Zr$_6$C$_3$O$_2$ (C2/m, No. 12), I$_{i}$ by r²SCAN -> binding energy of an extra iodine atom to the host lattice -4.99 eV, lattice volume expansion due to a single iodine interstitial 28.1 Å³, I-induced change in net cell magnetic moment (one atom added) 0.00 μ_B
Cd2ZnTe2Se (Cmc21), interstitial I by r2SCAN+rVV10 -> binding energy of an extra iodine atom to the host lattice -2.17 eV, lattice volume expansion due to a single iodine interstitial 31.8 Å³, I-induced change in net cell magnetic moment (one atom added) 1 μ_B
TiMoAl$_6$ (P4/mmm, No. 123), I$_{i}$ by r²SCAN (remark: with one Al atom pushed out of its site, with the framework broken) -> binding energy of an extra iodine atom to the host lattice -7.93 eV
ordered Mg$_{0.25}$Cd$_{0.75}$Te (P$\bar{4}$3m, No. 215), I$_{i}$ by r2SCAN+rVV10 -> binding energy of an extra iodine atom to the host lattice -1.94 eV, lattice volume expansion due to a single iodine interstitial 39.9 Å³, I-induced change in net cell magnetic moment (one atom added) 1 μ_B
Zr$_5$N$_6$ (C2/m, No. 12), I$_{i}$ by r²SCAN (remark: with the framework broken) -> binding energy of an extra iodine atom to the host lattice -5.40 eV